a-GeS₂, reaction Ge-S + H2O → Ge-OH + H-S of one molecule with one Ge-S bond, a single typical 2.22 Å bond between the attacked Ge (bound to 4 S) and the leaving S (bound to 2 Ge, bond angle 100°); rev-vdW-DF2 on r2SCAN+rVV10 geometries (remark: not checked against measurements; a learned potential made the glass); energy of the molecule beside the bond before it reacts (relative to the free gas and the empty glass) -0.20 eV
clean Ge(001)-2×1 with −3.0% in-plane biaxial strain, reaction SiHCl3(g) → SiHCl2* + Cl* (dissociative adsorption; the two halves go to the two atoms of one dimer) at whichever two nearby dimer atoms give the lowest path (bare Ge and bare Ge), 2.41 nm² surface cell; RPBE//r2SCAN+rVV10 (remark: not checked against measurements); adsorption energy before reaction (negative if bound) 0.18 eV; reaction energy (from the separated reactants to the product) -0.58 eV
splitting of chemisorbed CH₃CHCHC(CH₃)O into adsorbed CH₃CCHC(CH₃)O and a hydrogen adatom on Al-terminated θ-CuAl₂(001); optB88-vdW//rev-vdW-DF2 (remark: not checked against measurements); reaction energy (each species adsorbed separately) 0.19 eV
gaseous Mo(OEt)⁻, quintet, anion of: ethoxomolybdenum; r2SCAN-D4//ωB97X-D3(BJ); electronic energy of the septet relative to the quintet -0.01 eV
gas-phase oxidative addition MoCp2 + NH3 → MoH(NH2)Cp2; transition-state theory with Eckart tunneling on ωB97M-V//ωB97X-D3(BJ) (remark: this method missed its lab check on rates; needs a change of spin, so may be far slower; may be far slower at low pressure); log10 of the rate constant in cm³ molecule⁻¹ s⁻¹ (100 °C, singlet path, high-pressure limit) -25.4; log10 of the rate constant in cm³ molecule⁻¹ s⁻¹ (200 °C, singlet path, high-pressure limit) -23.1; log10 of the rate constant in cm³ molecule⁻¹ s⁻¹ (300 °C, singlet path, high-pressure limit) -21.5; log10 of the rate constant in cm³ molecule⁻¹ s⁻¹ (400 °C, singlet path, high-pressure limit) -20.4
Si(100)-(2×1), with one Cl on each dimer atom, etch step (*Ge)SiCl3 + Cl(g) → *Ge• + SiCl4(g) (Cl• breaking the last Si-Ge back bond, from the Si side; once the site has reacted with 2 Cl2; Ge in place of three of the site's Si neighbours), 1.18 nm² cell; transition-state theory on RPBE//r2SCAN+rVV10 (remark: r2SCAN+rVV10 missed its lab check on barriers; a lower path may exist; includes the strain of a crowded layer; semilocal DFT tends to lower or remove radicals' barriers; without the halogen atom's spin-orbit coupling); log10 of the rate of crossing the barrier in s⁻¹ (from the gas at 1 Torr, per free site, 25 °C) -0.3; log10 of the rate of crossing the barrier in s⁻¹ (from the gas at 1 Torr, per free site, 250 °C) 1.9; log10 of the rate of crossing the barrier in s⁻¹ (from the gas at 1 Torr, per free site, 600 °C) 3.1
diamond (C), C self-interstitial next to the C self-interstitial, charge -1, spin 1/2, about C1 symmetry, nucleus: C with 4 C at 1.53 to 1.55 Å, 2.4 Å from the atom with the most spin; r2SCAN on HSE06 geometries; net spin on the atom (in its Voronoi cell) 0.021 electrons
amorphous In-Ga-Zn oxide (In:Ga:Zn = 3:1:2), Ga atom (bonded to 4 O; 3.67 Å from the defect) at interstitial H (charge +1; as a hydroxyl; nearest metals Zn at 2.5 Å, In at 2.5 Å, Zn at 2.7 Å, In at 2.8 Å and Ga at 3.5 Å); r2SCAN (remark: such values missed their lab check; a learned potential made the glass; includes a lasting rearrangement of the glass); quadrupole coupling C_Q of ⁷¹Ga 12.7 MHz; field-gradient asymmetry η 0.44